Formula; Space group; System; Method; Remark; Result
Ru(0001) surface covered by disordered RuO2 with 3.8 OH/nm² (Ru native-oxide model); -; reaction SiMe2(NMe2)2 → SiMe2(NMe2)* + NMe2* (SiMe2(NMe2)2 = bis(dimethylamino)dimethylsilane), in-plane cell area 1.57 nm²; rev-vdW-DF2//r2SCAN+rVV10; "r2SCAN+rVV10 missed its lab check on barriers; includes a change of the surface's moments; includes a rearrangement of the surface; its electronic state is in doubt; one patch of a glass that a learned potential made"; activation barrier (from the adsorbed state) 1.21 eV
gaseous SnHI⁺; -; doublet, cation of: hydridoiodotin; ωB97X-D3(BJ); -; "Hirshfeld charge on the Sn atom 0.77 e; Hirshfeld charge on the H atom 0.02 e; Hirshfeld charge on the I atom 0.21 e; Hirshfeld spin population on the Sn atom 0.56; Hirshfeld spin population on the H atom 0.18; Hirshfeld spin population on the I atom 0.25"
MoSi2; I4/mmm; C11b-type structure, uniaxially strained normal to (100), without Poisson contraction; r2SCAN; -; "true tensile stress (at 1.2% tensile strain) 4.89 GPa; true tensile stress (at 3% tensile strain) 11.6 GPa; true tensile stress (at 6% tensile strain) 21.4 GPa; true tensile stress (at 9% tensile strain) 29.3 GPa; true tensile stress (at 12% tensile strain) 35.7 GPa; true tensile stress (at 15% tensile strain) 40.6 GPa"
gas-phase ligand exchange Ir(MeCp)(chd) + Al(CH3)3 → Ir(CH3)(chd) + Al(MeCp)(CH3)2; -; chd: 1,3-cyclohexadiene; ωB97X-D3(BJ); -; "Ir-C distance (new bond in the first product) 2.05 Å; Ir-C Mayer bond order (new bond in the first product) 0.97; Hirshfeld charge on the Ir in the first product 0.17 e; Al-C distance (new bond in the second product) 2.25 Å; Al-C Mayer bond order (new bond in the second product) 1.84; Hirshfeld charge on the Al in the second product 0.49 e"
EtCOOH adsorbed on diamond(100)-(2×1), with one H on each dimer atom; -; intact molecule, surface coverage 0.99 nm^-2; r2SCAN+rVV10; -; shortest nonbonded distance from adsorbate C to surface H 2.55 Å
HfF4(100) slab; -; ligand transfer F* + Hhfac → hfac* + HF, which hands hfac to a top Hf atom (originally bonded to 6 F), 1.52 nm² slab cell; transition-state theory on r2SCAN+rVV10; "this method missed its lab check on barriers; the products lie above the transition state"; "log10 of the rate constant of crossing the barrier in s⁻¹ (from the adsorbed state, 150 °C) 6.5; log10 of the rate constant of crossing the barrier in s⁻¹ (from the adsorbed state, 250 °C) 7.7; log10 of the rate constant of crossing the barrier in s⁻¹ (from the adsorbed state, 350 °C) 8.5"
monoclinic HfO2; P2_1/c; Co replacing Hf (Co_Hf), charge -2, spin 3/2, about C1 symmetry, nucleus: O with 2 Hf at 1.98 to 2.05 Å and 1 Co at 2.09 Å, 2.09 Å from the atom with the most spin; HSE06; -; "isotropic ¹⁷O hyperfine coupling a -13.1 MHz; axial ¹⁷O hyperfine coupling b (A∥ = a + 2b) -2.36 MHz; quadrupole coupling eQVzz/h of ¹⁷O -1.28 MHz; field-gradient asymmetry η 0.60; net spin on the atom (in its Voronoi cell) 0.030 electrons; net s spin on the atom (in its PAW sphere) 0.004 electrons"
InGaZnO4 (amorphous, low density, 4.75 g/cm³); -; "O atom (neighbours Zn at 1.99 Å (which has 3 O), Zn at 2.05 Å (3 O), In at 2.16 Å (5 O), In at 2.17 Å (5 O); 2.8 Å from the defect) at an O vacancy (charge 0; the missing O was bonded to 1 In and 3 Zn; nearest metals Zn at 1.6 Å, In at 1.6 Å, Zn at 2.3 Å, Zn at 3.0 Å and Zn at 3.1 Å)"; LAK ΔSCF on r2SCAN geometries; "not checked against measurements; a learned potential made the glass; includes a lasting rearrangement of the glass"; core-level O 1s binding-energy shift (relative to its element's mean in the defect-free film) 0.09 eV
SF6 on hydroxylated monoclinic ZrO2(-111) with 4.5 bridging OH per nm²; -; intact molecule, surface coverage 0.75 nm^-2; HSE06-D3//r2SCAN+rVV10; not checked against measurements; adsorption energy (negative if bound) -0.39 eV
the aqueous equilibrium [Au(H2O)2]⁺ + C2O4²⁻ ⇌ [Au(C2O4)(H2O)]⁻ + H2O; -; ligand, in any protonation state: oxalate; ωB97M-V/SMD//B3LYP-D4 with 12 explicit outer waters; "this method missed its lab check; the method's mean absolute error on like measurements is 1.8 log units"; "log10 of the binding constant at 25 °C 4.0; standard Gibbs energy of reaction at 25 °C -22.6 kJ/mol"
β-Ga2O3; C2/m; vacancy-C pair (V_O–C_O), charge -2, on the O site with 3 Ga at 1.84 to 1.94 Å and the O site with 4 Ga at 1.87 to 2.07 Å, atom: Ga with 4 O at 1.92 to 2.28 Å and 1 C at 1.93 Å, 1.9 Å from the defect; r2SCAN ΔSCF; such values missed their lab check, which had only other elements; "core-level Ga 2p binding-energy shift (relative to the same site in the perfect crystal) -1.36 eV; core-level Ga 2p binding-energy shift (relative to the mean over Ga's sites in the perfect crystal) -1.40 eV; initial-state part of the Ga 2p shift (relative to the same site in the perfect crystal) -0.92 eV; final-state (screening) part of the Ga 2p shift (relative to the same site in the perfect crystal) -0.44 eV"
monolayer h-BN; -; reaction MoCl5 → MoCl4* + Cl* (dissociative adsorption), A_cell = 1.35 nm²; rev-vdW-DF2//r2SCAN+rVV10; not checked against measurements; adsorption energy before reaction (negative if bound) -0.51 eV
amorphous Si3N4 with 4.3 NH2 and 4.3 NH per nm²; -; "reaction [C4H8O]* + Mo(CO)6 → [C4H8O]Mo(CO)5* + CO at a full inhibitor layer of butanal (bound by butanal → C4H8O*; 0.9 per nm²), 1.16 nm² cell"; optB88-vdW//r2SCAN+rVV10; "not checked against measurements; a higher saddle may lie on the way; from a constrained structure, not a true saddle; its edge-sharing tetrahedra may be unusually reactive; one patch of a glass that a learned potential made; the slab has a lower form"; "transition-state energy (relative to the separated reactants) 1.69 eV; activation barrier (from the adsorbed state) 2.44 eV"
second intermediate minimum on the reaction profile for Si–N scission by NH2O⁻ in the water-solvated silicon nitride model cluster Si(NH2)3-NH2; -; "3 further explicit waters, etchant at 1 mol/L, associative path; at this point: adduct"; ωB97M-V/SMD//B3LYP-D4; -; "Si-N Wiberg bond order (bond to the leaving group) 0.39; intrinsic atomic orbital charge on the central Si 1.71 e; intrinsic atomic orbital charge on the leaving N -0.78 e; Si-O Wiberg bond order (new bond) 0.54"
Ba2N; R-3m; r2SCAN structure; LAK + Boltzmann transport with a constant mean free path; "the same calculation in r2SCAN missed its lab check; without dispersion, so weakly bound layers or chains may lie too far apart; so anisotropic that a polycrystal's value can lie far from the mean"; "apparent carrier density from the size of the mean Hall coefficient at 295 K 0.675 ×10²² cm⁻³; Hall mobility at 295 K per nm of mean free path 2.18 cm²/(V s)"
F atom transfer from adsorbed SiH2F to the Si-terminated CoSi2(111) surface, leaving SiH2*; -; -; harmonic transition-state theory on RPBE//rev-vdW-DF2; -; "log10 of the forward rate constant in s⁻¹ (200 °C) 7.6; log10 of the forward rate constant in s⁻¹ (300 °C) 8.4; log10 of the forward rate constant in s⁻¹ (400 °C) 9.0; log10 of the backward rate constant in s⁻¹ (300 °C, per site at unit coverages) 9.5"
hydroxylated α-cristobalite SiO2(101) (single silanols, 4.9 OH/nm²); -; "Mo atom (in Cl2H2MoO2; bonded to 2 O and 2 Cl, and to O of the surface) of the adsorbed product of the step O-MoCl3(OH)* + H2O → O-MoCl2(OH)2* + HCl (earlier: MoCl5 binds at O-H and loses Cl as HCl, then H2O replaces the grafted group's Cl with OH, releasing HCl), coverage 0.61 × 10¹⁴ cm⁻²"; r2SCAN+rVV10; the product may have lower forms; "shortest bond length Mo-O 1.86 Å; longest bond length Mo-O 1.88 Å; shortest bond length Mo-Cl 2.27 Å; longest bond length Mo-Cl 2.43 Å; bond length Mo-O (to the surface) 1.81 Å; height above the adsorbate-free surface's top heavy atom 1.3 Å"
aqueous cleavage of the B-N bond of B(OH)2-NHB(NH2)2 (a cluster model of boron nitride) by HF2⁻; -; associative attack at 1 molar etchant, with 3 more water molecules included explicitly; r2SCAN-D4/SMD//B3LYP-D4; "this method missed its lab check; the change with temperature is unreliable"; log10 of the Eyring rate per bond in s⁻¹ (80 °C, 1 mol/L of etchant) 3.6
bare Si(100) in the p(2×2) buckled-dimer reconstruction; -; "C atom (in C6H15O3Si; bonded to 2 H, O and C; one of 2 alike) of reacted Si(OEt)4 (split into C6H15O3Si (on Si) and C2H5O (on Si)), coverage 0.85 × 10¹⁴ cm⁻²"; PBEsol ΔSCF on r2SCAN+rVV10 geometries; "not checked against measurements; other products may be lower; less sure, as electrons probably drifted into a level that the hole pulls down"; core-level C 1s binding-energy shift (relative to C bonded to 2 H, O and C in gaseous Si(OEt)4) 0.77 eV
a-InGaZnO (In:Ga:Zn = 4:1:1); -; "O atom (neighbours Ga at 1.79 Å (which has 4 O), In at 2.08 Å (5 O), In at 2.17 Å (6 O); 2.7 Å from the defect) at an O vacancy holding one H (charge +1; as H on metal; the missing O was bonded to 2 In and 1 Ga; nearest metals In at 2.0 Å, In at 2.2 Å, Ga at 2.9 Å, In at 3.3 Å and In at 3.9 Å)"; HSE06 ΔSCF on r2SCAN geometries; "not checked against measurements; a learned potential made the glass; includes a lasting rearrangement of the glass; without the cell's charged background, about 0.2 eV higher per unit of positive charge"; core-level O 1s binding-energy shift (relative to its element's mean in the defect-free film) 0.26 eV
gas-phase dissociative electron attachment e⁻ + HfMeCl → HfMe⁻ + Cl; -; -; r2SCAN-D4//ωB97X-D3(BJ); not checked against measurements; thermochemical threshold energy at 0 K 5.02 eV
amorphous Al2O3 surface with an OH density of 7.2 nm⁻²; -; "reaction O-H* + MoCl5 → O-MoCl4* + HCl at a full inhibitor layer of (dimethylamino)trimethylsilane (bound by SiMe3(NMe2) + H* → SiC3H9* + C2H7N; 2.7 per nm²), less one molecule per cell,, surface cell area 1.11 nm², p = 10 Pa"; transition-state theory on rev-vdW-DF2//r2SCAN+rVV10; "not checked against measurements; one patch of a glass that a learned potential made; the slab has a lower form; with estimated vibrations"; "log10 of the net rate per site in s⁻¹, ignoring competing reactions (250 °C) 4.1; log10 of the net rate per site in s⁻¹, ignoring competing reactions (400 °C) 4.1; log10 of the net rate per site in s⁻¹, ignoring competing reactions (550 °C) 4.0"
amorphous SiN:H containing 20 at.% hydrogen (modeled as Si44N62H26); -; reaction Si-N + NH3 → Si-NH2 + H-N of one molecule with one Si-N bond, attack on Si bonded to 4 N, cleaving one typical 1.71 Å bond to N that links 3 Si, at 111° and 131° to that bond; PBE0-D3(BJ) on r2SCAN+rVV10 geometries; "the same calculation in r2SCAN+rVV10 missed its lab check on reaction energies; the glass is a bond-switching model; other bonds change too; the attacked bond doesn't fully break"; reaction energy (from the free gas and the empty glass, negative if favourable) 2.04 eV
N replacing C in the Ti3AlC(001)/m-HfO2(001)/Ti3AlC(001) MIM stack; -; in the electrode, 2.1 Å from interface 1, coordinated by 6 Ti, 7.5×10¹³ cm⁻²; HSE06; "one site in one model; run without spin; only its sign was checked against measurements"; shift of the electron barrier (positive if the effective work function rises) 0.00 eV